First-principles data

compound, system, method, remark, stable charge state throughout the Si band gap [e]
interstitial O near the interface of nitrided SiO2 on Si(110), "1.9 Å into the Si from interface 1, bonded to 2 Si at charge 0", r2SCAN, one site in one model; shallow levels aren't counted, 0.00
O_i close to the Si(001)–HfO₂ boundary, "0.5 Å into the Si from interface 2, the lower (001) face of Si against HfO2, bonded to 2 Si at charge 0", HISS, one site in one model; shallow levels aren't counted, 0.00